## tetragonal cesium copper gold bromide (Cs2CuAuBr6) in #139
HISS+SOC results
calculated energy band gap: 1.8 eV